HSE06-D3(BJ)//r2SCAN+rVV10 predicts that the reaction PH3(g) → PH2* + H* (dissociative adsorption) at the two atoms of one dimer (bare Si and bare Si) on clean 2×1 Ge(001) with all top-layer sites occupied by silicon (2.56 nm² cell) (remark: r2SCAN+rVV10 missed its lab check on barriers) has an activation barrier (from the adsorbed state) of 0.72 eV, a transition-state energy (relative to the separated reactants) of -0.65 eV and a reverse barrier of 1.77 eV. RPBE//r2SCAN+rVV10 gives the etch step (*O)3Si(CH3) + HF(g) → (*O)3SiF + CH4(g) (HF replacing CH3) on amorphous SiO2 with 4.1 Si-CH3 per nm² (at a site where one Si atom starts bonded to O at 1.62, O at 1.64, O at 1.67, C at 1.85 Å, 1.45 nm² cell) (remark: r2SCAN+rVV10 missed its lab check on barriers; may include the release of crowding strain; one patch of a glass that a learned potential made; one site of one small amorphous model) an activation barrier (from the adsorbed state) of 1.90 eV, a transition-state energy (relative to the separated reactants) of 1.72 eV and a reverse barrier (from the adsorbed products) of 3.33 eV. HSE06-D3(BJ)//r2SCAN+rVV10 with a ωB97M-V cluster correction gives the etch step H2O2(g) → H2O (near the surface, with no covalent bond to it) + O (on a further Si and a further H), with the surface's Si-H parted (the first reaction of H2O2 near the Si-Si back bond of (*Si)Si(OH)3; once the site has reacted with 2 H2O) on Si(111) with a single hydrogen atom chemisorbed on each first-layer silicon atom (1.15 nm² cell) (remark: r2SCAN+rVV10 missed its lab check on barriers; another bond may react more easily) an activation barrier (from the adsorbed state) of 1.42 eV, a transition-state energy (relative to the separated reactants) of 0.86 eV and a reverse barrier of 5.75 eV. rev-vdW-DF2//r2SCAN+rVV10 predicts that the etch step *Hf + *OH + HI(g) → *Hf-I + H2O(g) (HI turning OH into H2O) on hydroxylated monoclinic HfO$_{2}$(001), with 7.6 bridging OH per nm² (1.06 nm² cell) (remark: not checked against measurements; a barrierless path may exist) has an activation barrier (from the adsorbed state) of 0.11 eV, a transition-state energy (relative to the separated reactants) of -0.27 eV, a reverse barrier (from the adsorbed products) of 0.53 eV and an overall barrier (largest rise from any state to a later one, desorption included) of 1.04 eV. ωB97M-V//r2SCAN+rVV10 gives the etch step (*N)2(*NH)SiF + MeOH(g) → (*N)2SiF(OCH3)···*NH2 (MeOH adding across the Si-N back bond (to *NH)) on β-Si3N4(0001) with 6.0 NH2 and 6.0 NH per nm² (1.50 nm² cell) (remark: r2SCAN+rVV10 missed its lab check on barriers) an activation barrier (from the adsorbed state) of 2.03 eV, a transition-state energy (relative to the separated reactants) of 1.55 eV and a reverse barrier of 0.89 eV.